crystal  symmetry  case  theory  remark  result
iridium (Ir)  Fm-3m  vacancy-mediated jump of one Fe solute atom into an adjacent vacant Ir site, jump vector (0, 0.5, 0.5) in fractional coordinates, jump length 2.72 Å  DFT (r2SCAN)  not checked against measurements  saddle-point energy relative to the initial state 1.21 eV
the gas-phase reaction AlH2(OSiMe3) → AlH + SiMe3(OH)  -  -  CCSD(T)//PBE0-D3(BJ)  not checked against measurements  heat of reaction at 298 K (ΔH, negative if exothermic) 274.3 kJ/mol
near-interface O vacancy with 2 N substituting for 2 adjacent O in model 2 of a-SiO2 on a-InGaZnO4  -  a-InGaZnO4 side of interface 2, d = 1.3 Å  hybrid DFT (HSE06)  one site in one model  net magnetic moment (spin only) in charge state 0 0.00 μB
amorphous SiO2 with 4.1 OH/nm²  -  band of the Si-O stretch of OH bonded to Si (mixed with the motion of the slab's own bonds; one mode per cell) at the reacting site after the step O-H* + SiPh(OMe)3 → O-SiPh(OMe)2* + MeOH, simulation cell of 1.5 nm²  DFT-PBEsol  one small patch, and a learned potential made the glass; the product may have lower forms  average bond length for the stretching mode 1.614 Å
aqueous hydrolysis of the Si–O bond in the Sn silicate model cluster Si(OH)3-OSn(OH)3 with the assistance of H3PO4  -  1 M etchant, 3 more waters treated explicitly, associative channel  PBE0-D3(BJ)/SMD//B3LYP-D4  this method missed its lab check; the change with temperature is unreliable; the metal has fewer neighbors than in many solids, so may react far more easily than its film; the metal may hold too few waters; forms with a further bridge, which can be much lower, were left out  log₁₀(k_TST/s⁻¹) per bond (80 °C, [etchant] = 1 M) 2.9; log₁₀(k_TST/s⁻¹) per bond (160 °C, [etchant] = 1 M) 4.6
gas-phase reaction VBr4 + H2O → VBr3(OH) + HBr  -  -  PBE0-D3(BJ)  not checked against measurements  heat of reaction at 298 K (ΔH, negative if exothermic) 16.9 kJ/mol; ΔS of reaction at T = 298 K and p = 1 bar 17 J/(mol K)
W on Al's site in a stack of amorphous Al2O3 between W(110) electrodes with 6.2 more O per nm²  -  interface 1, 2.4 Å from the electrode's outer plane, site bound to 4 O, 8.8×10¹³ /cm²  DFT (r2SCAN)  one site in one model; includes another atom's leaving its site; another form of the defect shifts it differently; only its sign was checked against measurements  change in the barrier to electrons at the gate electrode (positive when the effective work function goes up) 0.82 eV
bare monoclinic HfO2(-111)  -  reaction HfCp(NMe2)3 → Hf(C5H5)(NMe2)2* + NMe2* (dissociative adsorption), surface supercell of 1.31 nm²  rev-vdW-DF2//r2SCAN+rVV10  not checked against measurements  overall reaction energy, from the separated reactants to the product -2.27 eV; reaction energy at the most stable site found, from separated reactants to product -3.19 eV
reaction MoH2Cp2* → MoHCp2* + H* on Mo(110) precovered with 6.8 O per nm²  -  A = 1.75 nm²  rev-vdW-DF2  -  breaking Mo-H bond distance at the TS 2.52 Å; magnitude of the imaginary vibrational wavenumber at the saddle point, slab kept rigid 234 cm^-1; net Bader charge on the adsorbate in the activated complex -1.11 e
Al-O bond-breaking reaction in wet etching of Al silicate by aqueous HCl (cluster model Al(OH)2(H2O)-OSi(OH)3)  -  3 additional explicit water molecules, 1 M preassociated etchant, incoming ligand binds to the metal first  LC-ωPBE-D3(BJ)/SMD//B3LYP-D4  this method missed its lab check; includes the metal's uptake of water; the metal may hold too few waters; forms with a further bridge, which can be much lower, were left out  relative Gibbs energy of the pre-reactive complex (25 °C, separated reactants as zero) -27.3 kJ/mol; Gibbs free energy of the first transition state (Al-Cl bond formation) relative to the separated reactants at 25 °C -17.9 kJ/mol; free-energy difference at 25 °C (first intermediate, with the bond intact and a non-water entering group attached to the metal, minus separated reactants) -33.4 kJ/mol; Gibbs free energy of the second transition state (H transfer) relative to the separated reactants at 25 °C 5.1 kJ/mol; ΔG of the second intermediate vs. separated reactants (bond intact, new ligand other than H2O on the metal, 25 °C) 1.3 kJ/mol; TS3 free energy vs. free reactants (Al-O bond rupture, 25 °C) 14.8 kJ/mol
electron-attachment-induced ligand dissociation of gaseous SnCl2(py) into SnCl2⁻ and py  -  py: pyridine  ωB97M-V//ωB97X-D3(BJ)  not checked against measurements  thermodynamic threshold energy at 0 K -0.59 eV
Ga-substituted SiGe (F-43m, 3.12% Ga occupancy on the Ge site, 7.3×10²⁰ cm⁻³)  -  ordered alloy, neutral dopants in a periodic supercell, undoped r2SCAN lattice parameters, without SOC  TASK on r2SCAN geometries  not checked against measurements  doping-induced valence band edge shift (aligned at the host cores) 0.115 eV; retained spectral weight at the valence band maximum (VBM) 97 %; projection of the VBM state onto Ga 3.6 %; E_C(doped) − E_C(undoped) with the host cores aligned 0.060 eV; remaining spectral weight at the bottom of the conduction band 99 %; Ga-projected weight of the conduction-band edge 0.9 %
clean Ru(0001) surface  -  RuO4 adsorbed on a full inhibitor layer of methanethiol (bound by MeSH → CH3S* + ½ H2; 6.3 per nm²), less one molecule per cell,, supercell area of 1.57 nm²  r2SCAN+rVV10  the inhibitors move aside, over an unknown barrier  d(O_ads–Ru_surf), shortest 1.98 Å; elevation of the precursor's Ru above the highest non-hydrogen atom of the undisturbed layer -0.2 Å; net QTAIM (Bader) charge of the adsorbed species -1.38 e
H/Si(001)-(2×1) (fully covered apart from the reacting sites)  -  band of the Ge-Si stretch of SiH3 bonded to Ge (one mode per cell) at the reacting site after the step SiH4(g) → SiH3* + H* (at the two atoms of one dimer (bare Ge and bare Ge)), simulation cell of 2.4 nm²  DFT-PBEsol  the product may have lower forms  average bond length for the stretching mode 2.374 Å
the reaction C2H4* → 2 CH2* on Si/Ti-terminated C54-TiSi2(131) (axes a < b < c)  -  -  rev-vdW-DF2  not checked against measurements  reaction energy for separately adsorbed reactants and products -0.23 eV
amorphous Si3N4 with 4.3 NH2 and 4.3 NH per nm²  -  surface N atom (bonded to 2 Si, and to Hf of the adsorbate; accepting an H bond from N; 1.5 Å below the adsorbate-free surface's top heavy atom) beside reacted HfBr4 (split into Br3Hf (on N) and Br (on Si)), coverage 0.86 per nm²  PBEsol ΔSCF on r2SCAN+rVV10 geometries  its lab check passed, but had no case like this; one small patch, and a learned potential made the glass; the surface is metastable, as it has a lower form; other products may be lower  N 1s BE (vs. E_vac of the adsorbate-free surface, one-point calibration to experiment) 401.00 eV; N 1s chemical shift referenced to the substrate's own N 1s line -0.17 eV